Calculations on Sc4SeS3Cl4 (Fmm2) with r²SCAN+rVV10 yield an energy of mixing from ScSCl and ScSeCl in the Pmmn structure of 3.796 meV/atom.
Calculations on Sc$_2$SeSCl$_2$ (Pmm2, No. 25) with r²SCAN+rVV10 yield an energy of mixing from ScSCl and ScSeCl in the Pmmn structure of 9.543 meV/atom.